Simulation summary

compound, symmetry, system, method, remark, isotropic hyperfine coupling constant of ¹⁷⁷Hf [MHz], ¹⁷⁷Hf dipolar HFC A_dip (A∥ = A_iso + 2A_dip) [MHz]
monoclinic HfO2, P2_1/c, "complex formed by titanium replacing hafnium and a missing oxygen atom, charge -2, spin 1, on the O site with 4 Hf at a mean 2.20 Å, about C1 symmetry, nucleus: Hf with 6 O at 2.05 to 2.26 Å, 3.25 Å from the atom with the most spin", PBEsol on HSE06 geometries, hardly checked against measurements for such a metal; the isotropic part lacks core polarization, -9.33, 1.22
HfZrO4, Pc, "Ge on Hf's site, polar orthorhombic phase, Hf and Zr in alternate (001) planes, charge +1, spin 1/2, about C1 symmetry, nucleus: Hf with 7 O at 2.09 to 2.25 Å, 3.7 Å from the atom with the most spin", DD-PBE0 on HSE06 geometries, the isotropic part lacks core polarization, -8.05, 0.20
HfSiO4, I4_1/amd, "missing silicon atom, charge +1, spin 3/2, about Cs symmetry, nucleus: Hf with 8 O at 2.11 to 2.22 Å, 4.63 Å from the atom with the most spin", r²SCAN on HSE06 geometries, "this charge is never the stable one; a lower, rearranged state exists; the state is in doubt; the ground state is unsure; the isotropic part lacks core polarization", -4.91, -0.25